Simulation summary

With r²SCAN shifted to the HSE06 gap, we obtain for Ag2Se2O7 [P21/c, monoclinic] a RI at 589 nm (45° from the c axis) of 2.07, a n (λ = 589 nm, E at 40° to a) of 2.13 and a nb(589 nm) of 2.14. Calculations on VFeTlSe3 [P21/m, monoclinic] with r²SCAN shifted to the HSE06 gap yield a RI at 589 nm (6° from the c axis) of 3.50, a nb(589 nm) of 3.39 and a refractive index at 589 nm nearly parallel to a* of 3.63. With r²SCAN+rVV10 shifted to the HSE06 gap, we obtain for Sn2PbSe2S [Fmm2, orthorhombic] a refractive index along the a axis at 589 nm of 4.71, a nb(589 nm) of 5.34 and a c-axis refractive index at 589 nm of 5.04. With r²SCAN+rVV10 shifted to the HSE06 gap, we obtain for AcPbO2Cl [I4mm, tetragonal] an index of refraction at 589 nm for light polarized perpendicular to the c-axis of 2.15 and a c-axis refractive index at 589 nm of 2.12. Calculations on V2Mn2BaO8 [R-3, rhombohedral] with r²SCAN+U shifted to the HSE06 gap yield an index of refraction at 589 nm for light polarized perpendicular to the c-axis of 2.20 and a c-axis refractive index at 589 nm of 2.19. With r²SCAN shifted to the HSE06 gap, we obtain for Li2Na2B2O5 [Cmcm, orthorhombic] a refractive index along the a axis at 589 nm of 1.51, a nb(589 nm) of 1.60 and a c-axis refractive index at 589 nm of 1.57. With r²SCAN shifted to the HSE06 gap, we obtain for Sn2SrF11 [Cmmm, orthorhombic] a refractive index along the a axis at 589 nm of 1.37, a nb(589 nm) of 1.43 and a c-axis refractive index at 589 nm of 1.38. With r²SCAN shifted to the HSE06 gap, we obtain for SrLiP3O9 [P-1, triclinic] a n (λ = 589 nm, E at 30° to a) of 1.58, a RI at 589 nm (42° from the c axis) of 1.60 and a refractive index for 589 nm light polarised at an angle of 44° to the b-axis of 1.62. With r²SCAN shifted to the HSE06 gap, we obtain for AgPdO5P [P-1, triclinic] a n (λ = 589 nm, E at 39° to a) of 2.12, a n (λ = 589 nm, E at 53° to a) of 2.89 and a RI at 589 nm (36° from the c axis) of 3.76. Calculations on Li2SrNpCl8 [P2/m] with r²SCAN+rVV10 shifted to the HSE06 gap yield a n (λ = 589 nm, E at 42° to a) of 1.72, a nb(589 nm) of 1.75 and a RI at 589 nm (39° from the c axis) of 1.79. With r²SCAN+rVV10 shifted to the HSE06 gap, we obtain for Sn2InCs2Br7 [I4/mmm, tetragonal] an index of refraction at 589 nm for light polarized perpendicular to the c-axis of 2.67 and a c-axis refractive index at 589 nm of 2.37. Calculations on Ca4PbPo5 [I4/mmm] with r²SCAN+rVV10 shifted to the HSE06 gap yield an index of refraction at 589 nm for light polarized perpendicular to the c-axis of 2.83 and a c-axis refractive index at 589 nm of 3.34.